Computed values

BaAg2In2 in P4/nmm by r2SCAN+SOC => computed band gap 0.00 eV
HfO2 (100) surface in C2/m, 5.2 Å film by r²SCAN => surface energy 1.19 J/m²
β-ZnP2 in P21/c, indium incorporated on the zinc sublattice (site 1 of 2), 1 in 8 by GGA-PBEsol => substitution energy 1.14 eV
Ta2V2GaGe in C2/m by BEEF-vdW (remark: doubtful: it includes the strain energy of another functional's geometry) => energy of mixing from TaVGa and TaVGe in the Imma structure -17 meV/atom
In4AlP4Sb in Cm, (11-20) surface, 6.3 Å film by HSE => electron affinity 4.40 eV
Sc3Se2S (100) surface in Immm, 3.7 Å film by HSE (remark: doubtful: it includes the strain energy of another functional's geometry) => surface energy 0.83 J/m²
Au8CuGe2 in C2/m, neutral nitrogen at an interstitial site, 33-atom cell by r²SCAN => largest shift of a host atom 0.732 Å
Ga5Al3AsSb7 in Pmm2 by DFT-LDA => computed gap between filled and empty levels 0.185 eV, computed widest gap near the Fermi level 0.207 eV